Simulation summary

bare W(110), reaction Ru(tmm)(CO)3 → Ru(tmm)(CO)2* + CO* (Ru(tmm)(CO)3 = tricarbonyl(trimethylenemethane)ruthenium), 1.13 nm² cell by r2SCAN+rVV10 => Ru–C separation at the saddle point for the bond that breaks 2.66 Å, lower bound on the imaginary frequency along the reaction coordinate at the transition state 164 1/cm
clean (111) surface of copper, reaction RuCpEt(CO)2 → Ru(C5H5)Et(CO)* + CO* (RuCpEt(CO)2 = dicarbonyl(cyclopentadienyl)(ethyl)ruthenium), A = 0.88 nm² per cell by r2SCAN+rVV10 => Ru–C separation at the saddle point for the bond that breaks 2.43 Å, lower bound on the imaginary frequency along the reaction coordinate at the transition state 139 1/cm